DFT results

Compound; Space group; Case; Theory; Result
Rb2S; Pnma; -; the Bethe-Salpeter equation for an X-ray absorption spectrum (on r²SCAN's bands); BSE-calculated cross-section σ at the first peak of the sulfur K-edge NEXAFS spectrum 0.22 Mb
BaAgP; P63/mmc; -; phonons at Γ and the response to a field (r²SCAN+rVV10); "static dielectric constant used in AMSET 21.0; effective energy of the polar optical phonons 26 meV"
Te4Zr; No. 124; -; DFT-r2SCAN; "cutoff MFP giving half of the total lattice thermal conductivity at 300 K by the BTE with the r2SCAN meta-GGA 52.1 nm; proportion of heat-carrying phonon scattering due to four-phonon interactions in an r2SCAN BTE calculation at 300 K 3.4 %; bulk-normalised phonon thermal conductivity κ_ph/κ_ph,bulk at grain size d = 50 nm and T = 300 K (r2SCAN) 49.1 %"
BeCu2SiTe4; No. 82; -; DD-r²SCANH with spin-orbit coupling; computed E_gap 1.1 eV
Au2O(SeO3)2; Pba2; -; r²SCAN+rVV10; net magnetic moment μ 0.0 μB per atom
CuIn2PS2; No. 119; -; DFT-HSE06; computed E_gap 1.0 eV
MnSiV6; No. 200; -; DFT-r2SCAN; E_f -0.3 eV atom⁻¹
B2O6PbSn; No. 148; temperature: 300, mass of: Pb, mass: 87.6; Boltzmann equation in the hybrid HSE06, with Pb's mass set to 87.6; "relative coherence contribution to the lattice thermal conductivity at 300 K (BTE, HSE06, mass of one element modified) 5.60 %; Γ_4ph/Γ_total of heat-carrying modes (300 K, BTE, HSE06, modified mass for one element) 11.1 %; phonon mean free path at 50% cumulative lattice thermal conductivity at 300 K (BTE, HSE06, one element's mass changed) 30.4 nm; a-axis lattice thermal conductivity at 300 K (BTE, HSE06, atomic mass of one element modified) 5.87 W m-1 K-1; lattice thermal conductivity along the b axis at 300 K from the Boltzmann transport equation in HSE06 with the atomic mass of one element changed 5.87 W m-1 K-1; c-axis κ_L at 300 K (HSE06, phonon BTE, one element's mass modified) 3.17 W m-1 K-1"